DFT results

Crystal & Case & Method & Remark & Result \\
\hline
H-covered Si(001)-2×1, with one C atom just under the site & reaction Ge2H6(g) + H* → GeH3* + GeH4(g) (exchange with a surface group; the molecule's Ge atom gives one of its own H atoms to the leaving group, and takes the surface's) at a surface Si atom, 2.36 nm² cell & transition-state theory on RPBE//r2SCAN+rVV10 & not checked against measurements & log10(rate/s⁻¹) per free site from the gas at 1 Torr, 400 °C -9.3; log10(rate/s⁻¹) per free site from the gas at 1 Torr, 600 °C -6.4; log10(rate/s⁻¹) per free site from the gas at 1 Torr, 800 °C -4.5; log10(rate/s⁻¹) per free site from the gas at 1 Torr, 1000 °C -3.2 \\
amorphous SiO2 with a free OH density of 1.4 nm⁻² & etch step (*O)3Si(OH) + HCl(g) → (*O)3SiCl + H2O(g) (HCl replacing OH), four-coordinate Si site, Si-O = 1.62/1.63/1.65/1.66 Å in the initial state, 1.62 Å bond dissociates, 1.45 nm² periodic cell & transition-state theory on RPBE//r2SCAN+rVV10 & r2SCAN+rVV10 missed its lab check on barriers; one patch of a glass that a learned potential made; one site of one small amorphous model; the surface is metastable, as it has a lower form & log10(r/s⁻¹) for barrier crossing per vacant site from the gas at 1 Torr and 25 °C -16.8; log10(r/s⁻¹) for barrier crossing per vacant site from the gas at 1 Torr and 250 °C -8.6; log10(r/s⁻¹) for barrier crossing per vacant site from the gas at 1 Torr and 600 °C -4.1 \\
Si(001)-(2×1):H surface with SB steps of the rebonded type, bare only at the reaction site & reaction SiH4(g) → SiH3* + H* (dissociative adsorption) at the two atoms of the upper terrace's last dimer (bare Si and bare Si), 4.73 nm² simulation cell & transition-state theory on r2SCAN+rVV10 & this method missed its lab check on barriers & log10(rate/s⁻¹) per free site from the gas at 1 Torr, 400 °C 2.4; log10(rate/s⁻¹) per free site from the gas at 1 Torr, 600 °C 2.5; log10(rate/s⁻¹) per free site from the gas at 1 Torr, 800 °C 2.7; log10(rate/s⁻¹) per free site from the gas at 1 Torr, 1000 °C 2.8; log10 of the surface reaction rate constant in s⁻¹, starting from the adsorbed state, at 400 °C 9.3 \\
clean Si(001)-2×1 & reaction Si2H6(g) → Si2H5* + H* (dissociative adsorption) at the two atoms of one dimer (bare Ge and bare Ge), 2.36 nm² cell & transition-state theory on HSE06-D3(BJ)//r2SCAN+rVV10 & r2SCAN+rVV10 missed its lab check on barriers & log10(rate/s⁻¹) per free site from the gas at 1 Torr, 400 °C 2.7; log10(rate/s⁻¹) per free site from the gas at 1 Torr, 600 °C 2.5; log10(rate/s⁻¹) per free site from the gas at 1 Torr, 800 °C 2.5; log10(rate/s⁻¹) per free site from the gas at 1 Torr, 1000 °C 2.4; log10 of the surface reaction rate constant in s⁻¹, starting from the adsorbed state, at 400 °C 7.7; log10 of the surface reaction rate constant in s⁻¹, starting from the adsorbed state, at 600 °C 8.7 \\
fluorinated monoclinic HfO2(-111) surface at a F coverage of 18.3 nm⁻² & ligand transfer F* + B(CH3)3 → CH3* + BF(CH3)2, which hands CH3 to a top Hf atom (originally bonded to 5 F and 3 O), in-plane supercell area: 1.31 nm2 & transition-state theory on rev-vdW-DF2//r2SCAN+rVV10 & r2SCAN+rVV10 missed its lab check on barriers; the starting site has a lower form; the surface is metastable, as it has a lower form & log10(rate/s⁻¹) per free site, from the gas at 1 Torr and 150 °C -13.6; log10(rate/s⁻¹) per free site, from the gas at 1 Torr and 250 °C -11.1; log10(rate/s⁻¹) per free site, from the gas at 1 Torr and 350 °C -9.4; log10 of the surface reaction rate constant in s⁻¹ at 150 °C, from the adsorbed state -5.2; log10 of the surface reaction rate constant in s⁻¹ at 250 °C, from the adsorbed state -2.2; log10 of the surface reaction rate constant in s⁻¹ at 350 °C, from the adsorbed state -0.1 \\
(100) germanium with a 2×1 dimer reconstruction and every dimer atom singly H-terminated & etch step (*Ge)2(*GeH)GeH + H2(g) → (*Ge)(*GeH)GeH2 + *GeH (H2 breaking the Ge-Ge back bond), lateral cell size: 1.28 nm² & transition-state theory on rev-vdW-DF2//r2SCAN+rVV10 & r2SCAN+rVV10 missed its lab check on barriers & log10(r/s⁻¹) for barrier crossing per vacant site from the gas at 1 Torr and 25 °C -31.4; log10(r/s⁻¹) for barrier crossing per vacant site from the gas at 1 Torr and 250 °C -15.6; log10(r/s⁻¹) for barrier crossing per vacant site from the gas at 1 Torr and 600 °C -7.1 \\
bare (100) facet of NiO & etch step CF4(g) → CF3 (on 1 Ni and 1 O) + F (on 1 Ni) (CF4 breaking its C-F bond), in-plane supercell area: 1.38 nm2 & transition-state theory on HSE06-D3(BJ)//r2SCAN+rVV10 & not checked against measurements; its electronic state is in doubt; no Hubbard U & log10(rate/s⁻¹) per free site, from the gas at 1 Torr and 25 °C -52.6; log10(rate/s⁻¹) per free site, from the gas at 1 Torr and 250 °C -28.6; log10(rate/s⁻¹) per free site, from the gas at 1 Torr and 600 °C -15.6; log10 of the surface reaction rate constant in s⁻¹ at 25 °C, from the adsorbed state -45.0; log10 of the surface reaction rate constant in s⁻¹ at 250 °C, from the adsorbed state -20.1 \\
clean (0001) surface of cobalt & etch step NF3(g) → 2 F (each on 3 Co) + NF (on 3 Co) (NF3 breaking its N-F bond), in-plane supercell area: 0.84 nm2 & transition-state theory on rev-vdW-DF2//r2SCAN+rVV10 & not checked against measurements & log10(rate/s⁻¹) per free site, from the gas at 1 Torr and 600 °C 3.9 \\
fluorinated anatase TiO2(001), with 4.7 terminal F per nm² & etch step HF(g) → F (on 1 Ti) + H (on 1 O) (HF splitting its H-F bond, starting over Ti and O), in-plane supercell area: 1.28 nm2 & transition-state theory on HSE06-D3(BJ)//r2SCAN+rVV10 & not checked against measurements & log10(rate/s⁻¹) per free site, from the gas at 1 Torr and 250 °C 4.3; log10(rate/s⁻¹) per free site, from the gas at 1 Torr and 600 °C 3.9; log10 of the surface reaction rate constant in s⁻¹ at 25 °C, from the adsorbed state 10.8; log10 of the surface reaction rate constant in s⁻¹ at 250 °C, from the adsorbed state 11.5 \\
HfF4(100) & ligand transfer F* + BCl3 → Cl* + BFCl2, which hands Cl to a top Hf atom (originally bonded to 6 F), 1.52 nm² cell & transition-state theory on r2SCAN+rVV10 & this method missed its lab check on barriers & log10(rate/s⁻¹) per free site, from the gas at 1 Torr and 150 °C 3.8; log10(rate/s⁻¹) per free site, from the gas at 1 Torr and 250 °C 3.3; log10(rate/s⁻¹) per free site, from the gas at 1 Torr and 350 °C 2.9; log10 of the surface reaction rate constant in s⁻¹ at 150 °C, from the adsorbed state 8.8; log10 of the surface reaction rate constant in s⁻¹ at 250 °C, from the adsorbed state 9.4; log10 of the surface reaction rate constant in s⁻¹ at 350 °C, from the adsorbed state 9.8 \\
adsorbate-free c(4×4)β GaAs(001) & reaction H2(g) → H* + H* (dissociative adsorption) at the two atoms of one dimer (bare As and bare As), site: central dimer of a block, cell area: 1.28 nm² & transition-state theory on rev-vdW-DF2//r2SCAN+rVV10 & r2SCAN+rVV10 missed its lab check on barriers & log10(rate/s⁻¹) per free site from the gas at 1 Torr, 400 °C -11.1; log10(rate/s⁻¹) per free site from the gas at 1 Torr, 550 °C -8.3; log10(rate/s⁻¹) per free site from the gas at 1 Torr, 700 °C -6.4 \\
diamond(111), with one H on each top C atom & etch step (*C)3CH + H2O(g) → (*C)3C(OH) + H2(g) (H2O replacing H), in-plane supercell area: 0.88 nm2 & transition-state theory on HSE06-D3(BJ)//r2SCAN+rVV10 & r2SCAN+rVV10 missed its lab check on barriers & log10(rate/s⁻¹) per free site, from the gas at 1 Torr and 25 °C -65.0; log10(rate/s⁻¹) per free site, from the gas at 1 Torr and 250 °C -35.1; log10(rate/s⁻¹) per free site, from the gas at 1 Torr and 600 °C -18.8; log10 of the surface reaction rate constant in s⁻¹ at 25 °C, from the adsorbed state -58.3 \\